Calculated properties

* ordered W0.75Mo0.25SeTe0.5S0.5 in Pm: LDA+SOC (remark: doubtful: it includes the strain energy of another functional's geometry) mixing energy relative to W3MoSe4Te4 and W3MoSe4S4 in the Pm structure 12.76 meV/atom